{"formula": "product complex of the gas-phase reaction Hf(MeCp)2(CH3)2 + Si(NH2)4 → Hf(MeCp)(CH3)2(NH2) + Si(NH2)3(cyclo[C(CH3)CHCHCHCH])", "case": "singlet; second reactant: a molecular model of an amino group; surface modeled: silicon nitride", "xc": "ωB97X-D3(BJ)", "length of the Hf–C bond that is cleaved in the reaction [angstrom]": 4.41, "Mayer bond order of the Hf–C bond broken in the reaction": 0.00, "length of the Si–N bond that is cleaved in the reaction [angstrom]": 1.98, "Mayer bond order of the Si–N bond broken in the reaction": 0.76, "separation of the hafnium and nitrogen atoms between which the reaction forms a bond [angstrom]": 2.30, "Mayer bond order of the new Hf–N bond made by the reaction": 0.56}
{"formula": "gas-phase reaction Hf(N(CH3)2)3Cp + Si(NH2)4 → Hf(N(CH3)2)3(NH2) + Si(NH2)3(cyclo[CHCHCHCHCH])", "case": "second reactant: a molecular model of an amino group; surface modeled: silicon nitride", "xc": "ωB97X-D3(BJ)", "length of the reacting Hf–C bond in the first reactant [angstrom]": 2.51, "MBO of the reacting Hf–C bond in reactant 1": 1.60, "q(Hf) (Hirshfeld, reactant 1) [e]": 0.63, "r(Si-N) for the reacting bond of reactant 2 [angstrom]": 1.72, "second-reactant Mayer bond order for the Si–N bond that undergoes reaction": 1.18, "Hirshfeld atomic charge q(Si) in the second reactant [e]": 0.46}
{"formula": "the transition state of the gas-phase reaction Hf(MeCp)2(CH3)2 + HOSiH2OSiH2OH → Hf(OSiH2OSiH2OH)(MeCp)2(CH3) + CH4", "case": "singlet path, step 1 of 2; path: direct proton transfer from the second OH; second reactant: a molecular model of a pair of neighbouring silanols; surface modeled: silica", "xc": "ωB97X-D3(BJ)", "length of the Hf–C bond that is cleaved in the reaction [angstrom]": 2.50, "Mayer bond order of the Hf–C bond broken in the reaction": 0.76, "H-O distance (shorter bond that the reaction breaks) [Å]": 0.97, "H-O Mayer bond order (shorter bond that the reaction breaks)": 0.90, "H-O distance (longer bond that the reaction breaks) [Å]": 1.04, "H-O Mayer bond order (longer bond that the reaction breaks)": 0.62}